Simulation summary

PBEsol run on TaNbCN in Pmm2 (remark: without LO-TO splitting) finished: highest zone-center phonon = 621 cm⁻¹
PBEsol run on La2O2Se in P-3m1, uniaxially strained by +0.75% along [0001] finished: lowest optical phonon at the zone centre (negative if imaginary) = 103.5 cm⁻¹, mean lattice thermal conductivity at 300 K = 10.19 W/(m K), lattice thermal conductivity across the c axis at 300 K = 10.94 W/(m K), lattice thermal conductivity along the c axis at 300 K = 8.689 W/(m K), mean lattice thermal conductivity at 300 K with a single isotope of each element = 10.41 W/(m K)
EAM (force field) run on CoCu2Al in P4/mmm (remark: doubtful: it relaxed to a cell whose proportions differ from the given one's by over 8%) finished: bulk modulus = 86 GPa
PBEsol run on NiBi in P63/mmc, on the lattice of NiSb finished: density of states within about 0.2 eV of the Fermi level = 0.522 states/eV per atom, mean Fermi velocity = 6.961 10⁵ m/s, largest spin moment on one atom = 0.000 μB